Computed values

Crystal & Symmetry & System & Theory & CBM effective mass [m₀] \\
\hline
AlGaS$_{2}$Te & Imm2, orthorhombic & 1 + 1 superlattice & r²SCAN & 0.40 \\